DFT results

According to r2SCAN with HSE06's shift, a-Si28.6Ge3Al2O66.3 (remark: a learned potential made the glass) has a theoretical Tauc band gap of 6.630 eV and a refractive index at a wavelength of 633 nm of 1.483.
According to r2SCAN with HSE06's shift, a-Ti28.7Te4.7O66.7 (remark: a learned potential made the glass) has a theoretical Tauc band gap of 3.701 eV and a refractive index at a wavelength of 633 nm of 2.381.
According to r2SCAN with HSE06's shift, a-Zr13.7Si9.9Ta8.3O68.1 (remark: a learned potential made the glass) has a theoretical Tauc band gap of 5.049 eV and a refractive index at a wavelength of 633 nm of 1.952.
According to r2SCAN with HSE06's shift, a-GeAsTe (atomic ratio Ge:As:Te = 10:13:77) (remark: a learned potential made the glass; this method failed a lab check: Tauc gap, between like materials) has a theoretical Tauc band gap of 0.622 eV.
At the r2SCAN with HSE06's shift level, a-GeTeSe (atomic ratio Ge:Te:Se = 23:66:11) (remark: a learned potential made the glass; this method failed a lab check: Tauc gap, between like materials) shows a theoretical Tauc band gap of 0.640 eV.
According to r2SCAN with HSE06's shift, a-Ti18.8Zr8.4Ta5.2O67.5 (remark: a learned potential made the glass) has a theoretical Tauc band gap of 4.134 eV and a refractive index at a wavelength of 633 nm of 2.293.
At the r2SCAN with HSE06's shift level, amorphous Si73Ca15Al12 oxynitride with 69% N (remark: a learned potential made the glass) shows a theoretical Tauc band gap of 4.762 eV and a refractive index at a wavelength of 633 nm of 1.899.
At the r2SCAN with HSE06's shift level, a-Si19.3B12.6Mg5.2O62.8 (remark: a learned potential made the glass) shows a theoretical Tauc band gap of 6.979 eV and a refractive index at a wavelength of 633 nm of 1.507.
According to r2SCAN with HSE06's shift, a-GeSiTeSe (atomic ratio Ge:Si:Te:Se = 20:30:19:31) (remark: a learned potential made the glass; this method failed a lab check: Tauc gap, between like materials) has a theoretical Tauc band gap of 1.244 eV.
According to r2SCAN with HSE06's shift, a-Al29.9Zr8.4O61.7 (remark: a learned potential made the glass) has a theoretical Tauc band gap of 5.560 eV and a refractive index at a wavelength of 633 nm of 1.821.
According to r2SCAN with HSE06's shift, a-Ti14Te19.3O66.7 (remark: a learned potential made the glass) has a theoretical Tauc band gap of 3.572 eV and a refractive index at a wavelength of 633 nm of 2.255.
At the r2SCAN with HSE06's shift level, amorphous Al55Ge40Si5 oxide (remark: a learned potential made the glass) shows a theoretical Tauc band gap of 4.653 eV and a refractive index at a wavelength of 633 nm of 1.716.